Computed values

T-phase (P42/nmc) Hf0.5Zr0.5O2 (110) film with 4 layers of metal ions and vacuum on both sides, indexed on a 3.6 × 3.6 × 5.2 Å cell, Hf and Zr in alternate planes, with 2 × (O replaced by 2 F) on each face per 26 Å² cell / r²SCAN+rVV10 (remark: not checked against measurements; the film left that phase as it relaxed, and what it became depends on the search) / excess energy per surface area (mean of both faces, relative to the crystal and free HF and H2O at 0 K) -1.537 J/m² / energy relative to the bulk monoclinic (P21/c) phase and free HF and H2O at 0 K -534.0 meV per cation / magnitude of the difference between its faces' vacuum levels 0.00 eV
slab model of the orthorhombic Pca21 HfO2 (011) surface (free-standing, 8 cation layers), polar axis c, with 3 × (O added as a peroxide) on each face per 37 Å² cell / one-shot HSE06 on r²SCAN+rVV10 orbitals and geometries (remark: not checked against measurements; includes the effect of the field from its faces' net charge) / excess energy per surface area (mean of both faces, relative to the crystal and free O2 at 0 K) 2.523 J/m² / energy relative to the bulk monoclinic (P21/c) phase and free O2 at 0 K 803.1 meV per cation
a free-standing (100) film of 4 cation layers cut from non-polar orthorhombic (Pbcn) ZrO2, indexed on a 5.0 × 5.6 × 5.2 Å cell, bare / r²SCAN on r²SCAN+rVV10 geometries (remark: not checked against measurements; the Pbcn crystal isn't quite a minimum; the film left that phase as it relaxed, and what it became depends on the search) / excess energy per surface area (mean of both faces, relative to the crystal) 1.529 J/m² / energy relative to the bulk monoclinic (P21/c) phase 820.3 meV per cation / magnitude of the difference between its faces' vacuum levels 0.00 eV